Computed values

hydroxylated m-HfO<sub>2</sub>(-111) slab with 2.3 singly coordinated and 2.3 bridge-bonded OH groups per nm² of surface, Hf atom (in C4H11HfN2; bonded to 2 N and C, and to 2 O of the surface) of the adsorbed product of the step O-Hf(NMe2)3* → O-Hf(NMe2)(NMeCH2)* + HNMe2 (earlier: Hf(NMe2)4 binds at O-H and loses NMe2 as HNMe2), coverage 0.76 per nm²; r²SCAN on r²SCAN+rVV10 geometries (remark: the product may have lower forms); Bader charge on Hf in the ground state: 2.28 e; Bader charge on Hf in the core-hole state, including the charge of the hole: 2.29 e; number of electrons gained by the adsorbate on core-hole formation from Bader analysis, which overestimates the charge transfer: 0.43